First-principles data

According to DFT (r2SCAN), RbPdO6Br (P312) (lattice fixed to that of CsPdO6Br) has a static permittivity of 9.4.
According to DFT (r2SCAN), KLuTe2 (R-3m) has a static permittivity of 11.7.
At the DFT-PBEsol level, CdSiP2 (I-42d) (+2% biaxial strain in the (100) plane, other dimensions held) shows a static permittivity of 13.9.
According to DFT-PBEsol, tetragonal perovskite SnTiO3 (P4mm) (remark: doubtful: two programs disagree under PBEsol) has a static permittivity of 62.9.
At the DFT-PBEsol level, GaB4P4Sb (I-4) shows a static permittivity of 11.7.
At the DFT-PBEsol level, RbAg2RhF6 (R-3) shows a static permittivity of 6.8.
At the DFT-PBEsol level, HfGeO4 (I-4m2) shows a static permittivity of 12.2.
At the r²SCAN+D3(BJ)-ATM level, ordered Cd0.5Mg0.5S (Pmn2_1) shows a static permittivity of 7.4.
According to DFT-PBEsol, Mg5ZnTe2SSe3 (P1) has a static permittivity of 8.4.
According to DFT-PBEsol, K2Li2SeTe (P4mm) (under uniaxial strain of -2.4% in the [110] direction) has a static permittivity of 8.5.
At the DFT-PBEsol level, RbYS2 (P63/mmc) shows a static permittivity of 11.8.
At the DFT-PBEsol level, NaAgCd4Ga2Se8 (Pm) (remark: doubtful) shows a static permittivity of 10.6.
According to DFT-PBEsol, YSc3S8 (P1) has a static permittivity of 14.3.
At the DFT-PBEsol level, Li4AgCl5 (R-3m) shows a static permittivity of 12.8.
According to BLYP, Rb2NaRhH6 (P-3m1) has a static permittivity of 6.6.
At the DFT (r2SCAN) level, CsHS (P2_1/m) ((010) biaxial strain, ε = -0.5%) shows a static permittivity of 6.4.
According to DFT-PBEsol, Sc2S2O6ClF (Pm) (on the lattice of Sc2Se2O6ClF) has a static permittivity of 9.7.
At the DFT (r2SCAN) level, gamma-TeO2 (-3.6% strain along the [100] axis, no transverse cell relaxation) shows a static permittivity of 16.2. In experiments on unstrained TeO2 (P41212), the static permittivity is 23.4 (single crystal, 298 K).
At the DFT-PBEsol level, Ba2CaH6 (P-3m1) shows a static permittivity of 46.1.
At the r²SCAN+D3(BJ)-ATM level, ordered In0.25Al0.75N (Pmm2) shows a static permittivity of 8.9.
According to DFT-PBEsol, Na2LiInBr2Cl4 (P1) (under uniaxial strain of -0.8% in the [100] direction) has a static permittivity of 6.6.
According to DFT (r2SCAN), ZnCd4SSe4 (Imm2) (remark: doubtful) has a static permittivity of 10.0.
According to DFT-PBEsol, BeZn3Te4 (P-43m) (+0.75% biaxial strain in the (111) plane) has a static permittivity of 10.8.
According to DFT-PBEsol, Na2ZnSnS4 (I-42m) has a static permittivity of 7.5.
According to DFT-PBEsol, Ir4P4TeSe3 (R3) has a static permittivity of 21.2.
At the DFT-PBEsol level, Al3BN4 (P-43m) shows a static permittivity of 9.9.
At the DFT-PBEsol level, β-TaNO ((001) biaxial strain, ε = +2%) shows a static permittivity of 28.9.
According to DFT (r2SCAN), BaSrSe2O6 (R-3) (under uniaxial strain of +0.5% in the [1-100] direction) has a static permittivity of 10.5.
According to DFT (r2SCAN), MgB2GeN4 (I-42m) has a static permittivity of 11.4.
According to DFT-PBEsol, half-Heusler HfIrSb (F-43m) (remark: doubtful) has a static permittivity of 21.4.
According to DFT-PBEsol, Mg3AlGaO6 (R3m) has a static permittivity of 11.6.
At the DFT (r2SCAN) level, ZnCd3Te3S (Cm) (remark: doubtful) shows a static permittivity of 10.7.